Calculated properties

r2SCAN gives Li2AgBiF6 (R3) a calculated bandgap energy of 3.95 eV.
PBEsol gives rhombohedral Al4C3 (R-3m) (+1% uniaxial strain along [11-20]) a strain energy of 0.937 meV per atom and a uniaxial normal stress (compression negative) of 2.736 GPa.
r2SCAN-L gives monoclinic HgPb3STe3 (Pm, no. 6) a directional harmonic mean hole mass ⟨1/m_h*⟩⁻¹ of 0.341 m0.
PBEsol predicts that tetragonal In2Cu3PdZr2 (P-4m2, no. 115) has a density of states within about 0.2 eV of the Fermi energy of 0.250 states/eV per atom, a G_H of 49.49 GPa, a VRH Young's modulus of 132.8 GPa, an elastic stiffness c11 of 227.3 GPa, an elastic stiffness c12 of 64.71 GPa and an elastic stiffness c13 of 125.0 GPa.
LDA gives triclinic In2AsPSe8 (P1, no. 1) (remark: doubtful: it includes the strain energy of another functional's geometry) an E_f of -0.12 eV/atom.
PET-MAD-S 1.6 (machine-learned potential) gives monoclinic ordered In0.75Al0.25Sb0.25P0.25As0.5 (Cm, no. 8) a frequency of the lowest Γ-point optical mode (negative values denote imaginary frequencies) of 43.29 1/cm.
SCAN predicts that tetragonal In2PTe (P4/mmm, no. 123) has a density of states within about 0.4 eV of the Fermi energy of 0.261 states/eV per atom.
PBEsol predicts that tetragonal GaAg2SrS4 (I-42m, no. 121) has a calculated bandgap energy of 0.00 eV.
PBEsol+DMFT predicts that NaRhSe2 (R-3m) (on the lattice of NaRhS2) has a calculated bandgap energy of 0.99 eV.
r2SCAN predicts that rock-salt MgSe (Fm-3m) (-1.5% uniaxial strain along [111]) has a volume per atom of 20.3 Å3/atom.
r2SCAN+SOC predicts that orthorhombic Al4Pd2YBa (Amm2, no. 38) has a density of states within about 0.2 eV of the Fermi energy of 0.514 states/eV per atom.
PBEsol predicts that rhombohedral ordered InP0.5Sb0.5 (R3m, no. 160) has a volume per atom of 29.8 Å3/atom.
HSE06 predicts that tetragonal aluminum monoxycarbide (P-4m2, no. 115) has a calculated minimum direct band gap of 2.331 eV.
HSE12s predicts that tetragonal Pb3CGe2 (I-4m2, no. 119) (remark: without LO-TO splitting) has a highest Γ-point phonon frequency of 424 1/cm.
r2SCAN predicts that orthorhombic ordered Ge0.5Si0.5O2 (Cmmm, no. 65) (at 8 GPa) has a frequency of the lowest Γ-point optical mode (negative values denote imaginary frequencies) of 184.8 1/cm, a lattice thermal conductivity at room temperature, averaged over x, y and z of 68.16 W/(m·K) and an average lattice thermal conductivity of the isotopically pure crystal at room temperature of 72.33 W/(m·K).
HSEsol+SOC predicts that MoPtAl2 (P4/mmm) has a frequency of the lowest Γ-point optical mode (negative values denote imaginary frequencies) of 103.0 1/cm.
HSE06 gives tetragonal Ga2ZnSiP4 (I-42m, no. 121) (remark: without LO-TO splitting) a highest Γ-point phonon frequency of 483 1/cm.
PET-OMat-S (machine-learned potential) gives orthorhombic Ga2InCo3Sc6 (Cmmm, no. 65) a G_H of 52.85 GPa, a VRH Young's modulus of 133.4 GPa, a highest phonon frequency at q = 0 for the cell used in the calculation of 269.8 1/cm, a mixing enthalpy with respect to P4/mmm Sc2CoIn and P4/mmm Sc2CoGa of 10.47 meV per atom, a Poisson's ratio (Voigt–Reuss–Hill average) of 0.262 and a longitudinal wave velocity of the polycrystalline aggregate of 5.478 km/s.
r2SCAN gives rhombohedral TiIn2ZnO6 (R3, no. 146) an a of 5.313 Å, a cell parameter along the c axis of 14.19 Å, a density of 6.302 g cm⁻³, a ⟨d_NN⟩ of 1.968 Å and an avg. distance from In to its 6 NNs of 2.178 Å.
PBEsol gives tetragonal scheelite BiVO4 (I41/a) (+2% biaxial strain in the (001) plane) a strain energy of 6.588 meV per atom and a mean in-plane normal stress in the tension-positive convention of 4.076 GPa.
LDA gives tetragonal LiCsS (P4/nmm, no. 129) (remark: doubtful) an electron effective mass m* of 0.67 m0.
r2SCAN-L predicts that tetragonal Ir2Hf2Ca (I4/mmm, no. 139) has a density of states within about 0.2 eV of the Fermi energy of 0.673 states/eV per atom.
PET-MAD-S 1.6 (machine-learned potential) gives monoclinic GaInBSb3 (Cc, no. 9) a frequency of the lowest Γ-point optical mode (negative values denote imaginary frequencies) of 52.46 1/cm.
CHGNet 0.3.0 (machine-learned potential) predicts that orthorhombic NiYB2 (Amm2, no. 38) (remark: without LO-TO splitting) has a highest Γ-point phonon frequency of 884 1/cm.
MACE-MPA-0 (machine-learned potential) gives HfNbC2 (P-6m2) (remark: without LO-TO splitting) a highest Γ-point phonon frequency of 499 1/cm.
PET-OMat-S (machine-learned potential) gives monoclinic vanadium tetraphosphide (C2/c, no. 15) (-0.8% biaxial strain in the (100) plane) a volume per atom of 15.6 Å3/atom.
r2SCAN gives blue gold (In2Au) (+1.5% uniaxial strain along [110]) a density of states within about 0.2 eV of the Fermi energy of 0.332 states/eV per atom, a Fermi velocity averaged over the Fermi surface of 12.08 10⁵ m/s, a strain energy of 0.073 meV per atom and a uniaxial normal stress (compression negative) of 0.487 GPa.
rVV10 predicts that FeNi3 (P4/mmm) (on the lattice of FePt3) has a density of states within about 0.4 eV of the Fermi energy of 1.817 states/eV per atom, a spin polarization around the Fermi energy of -13.69 % and a largest on-site spin moment of 3.293 μ_B. When unstrained FeNi3 (Cu3Au type, Pm-3m) is measured, the ordered moment is 2.99 μB (for Fe, ordered state).
HSE06 predicts that tetragonal BeNaAs (P4/nmm, no. 129) has a bulk modulus of 49 GPa.
rVV10 gives monoclinic TiSe2I2 (C2/m, no. 12) a calculated minimum direct band gap of 0.651 eV.
LDA gives tetragonal AgSrTeCl (P4/nmm, no. 129) an electron effective mass m* of 0.19 m0.
PBEsol predicts that rhombohedral AlMo3Zr3Ta (R3, no. 146) has a density of states within about 0.2 eV of the Fermi energy of 1.012 states/eV per atom, a G_H of 57.63 GPa, a VRH Young's modulus of 154.5 GPa, an elastic stiffness c11 of 234.5 GPa, an elastic stiffness c12 of 122.9 GPa and an elastic stiffness c13 of 124.8 GPa.